Computed values

Task: estimate the r2SCAN+rVV10 result for the etch step (*O)SiF3 + Cl(g) → *O• + SiClF3(g) (Cl• breaking the last Si-O back bond, from the Si side; once the site has reacted with 1 HF) on α-quartz SiO2 (0001), 9.7 F/nm² (surface unit cell of 1.44 nm²) (remark: not checked against measurements; without the halogen atom's spin-orbit coupling).
Answer: adsorption energy before reaction (negative if bound) -0.19 eV, reaction energy (from the separated reactants to the separated products) 1.35 eV and reaction energy (from the separated reactants to the adsorbed products, before desorption) 0.85 eV